perovskite SrHfO3 with 1 Ca substituting for Hf and 1 O vacancy per 8 formula units, lowest-energy configuration found, zero stress, space group P1, pseudocubic axes with a ≤ b ≤ c
functional: DFT-PBEsol
remark: not checked against measurements; the cell is polar, so this may be a frozen ferroelectric's response; includes local shifts around the defects
ionic polarisation using formal charges: 4.7 μC cm⁻²

bare Ru(0001), reaction [C6H17N2Si]* + HfI4 → I* + [C6H17N2Si]HfI3* at a full inhibitor layer of bis(dimethylamino)dimethylsilane (bound by SiMe2(NMe2)2 → SiC6H17N2* + ½ H2; 1.9 per nm²), 1.57 nm² cell
functional: optB88-vdW//r2SCAN+rVV10
remark: not checked against measurements
reaction energy to the adsorbed products, relative to the separated reactants: -1.22 eV

Ir (space group Fm-3m, #225), isolated 0.96 nm thick (100) slab, number of atomic layers N = 5
functional: RPBE on rescaled r2SCAN geometries
remark: not checked against measurements
E − E_bulk per atom at 0 K: 0.494 eV per atom
(E − E_bulk)/A at 0 K (A the nominal surface area): 2.62 J/m^2

gas-phase abstraction from TaBr5 by atomic hydrogen to form TaBr4 and HBr
functional: ωB97M-V//ωB97X-D3(BJ)
Eckart tunnelling factor κ at 100 °C for the highest TS: 1.5
Eckart tunnelling factor κ at 200 °C for the highest TS: 1.3
Eckart tunnelling factor κ at 300 °C for the highest TS: 1.2
Eckart tunnelling factor κ at 400 °C for the highest TS: 1.1

CHNH* → CH* + NH* on Si-terminated IrSi(011) (lattice parameters b < a < c)
functional: rev-vdW-DF2
remark: this method missed its lab check
transition-state energy relative to the adsorbed reactant: 1.71 eV

beta-Si3N4 (space group P63/m), interstitial O, neutral, averaged over directions
functional: r2SCAN + T-matrix and Boltzmann transport
remark: this method missed its lab check; this method makes the pure crystal's conductivity far too high; a defect's relative effect may be much too large
defect concentration at which κ_latt(300 K) is 10% below its defect-free value: 1.5e+19 per cm³
defect concentration at which κ_latt(300 K) is 50% below its defect-free value: 2.8e+20 per cm³

the aqueous cleavage of the Ge-Ge bond of GeH(SiH3)2-GeH3 (a cluster model of SiGe) by OH⁻, 3 further explicit waters, etchant at 1 mol/L, direct path with no adduct
functional: ωB97M-V/SMD//B3LYP-D4
remark: this method missed its lab check
free energy of the pre-reaction complex with respect to the isolated reactants at 25 °C: 33.8 kJ/mol
ΔG(TS1) vs. separated reactants (Ge-O forms, Ge-Ge breaks, H transfer, 25 °C): 91.3 kJ/mol
G_rel of the intermediate after bond scission and attachment of a new group to the center (25 °C, reference: separated reactants): 86.1 kJ/mol
free energy of the hydrogen-transfer transition state TS2 with respect to the isolated reactants at 25 °C: 117.6 kJ/mol
G(product complex) − G(separated reactants) at 25 °C: 48.8 kJ/mol

ScCuGe (space group P-62m), r2SCAN structure
functional: r2SCAN + Boltzmann transport with a constant relaxation time
remark: this method missed its lab check on Hall coefficients for a constant mean free path; the mean Hall coefficient's sign depends on the scattering that is assumed; so anisotropic that a polycrystal's value can lie far from the mean
ordinary Hall coefficient R_0 at 295 K in a weak field parallel to a (negative for electron-like carriers): -11.9 ×10⁻¹⁰ m³/C
normal Hall coefficient at 295 K in a weak magnetic field parallel to c (negative for n-type conduction): 48.9 ×10⁻¹⁰ m³/C
ordinary R_H at 295 K (low-field limit, directional average, negative if electron-like): 8.36 ×10⁻¹⁰ m³/C